Calculated properties

| compound | symmetry | system | method | remark | result |
|---|---|---|---|---|---|
| MgAl₂O₄ spinel | - | point defect Ru_{Al} | r2SCAN meta-GGA | the spin is unsure | number of unpaired electrons in the +2 charge state 3; number of unpaired electrons in the +1 charge state 2; number of unpaired electrons in the 0 charge state 1; number of unpaired electrons in the -1 charge state 0.0; μ_Ru in the PAW sphere at defect charge state q = +2 2.18 μB; μ_Ru in the PAW sphere at defect charge state q = +1 1.63 μB |
| ordered Mg₀.₅Zn₀.₅Se | P4̄m2 | point defect Taᵢ, chemically ordered alloy | r2SCAN+rVV10 | the spin is unsure; a lower state may be missing | number of unpaired electrons in the +4 charge state 1; number of unpaired electrons in the +3 charge state 2; number of unpaired electrons in the +2 charge state 3; number of unpaired electrons in the +1 charge state 2; number of unpaired electrons in the 0 charge state 1; μ_Ta in the PAW sphere at defect charge state q = +4 0.62 μB |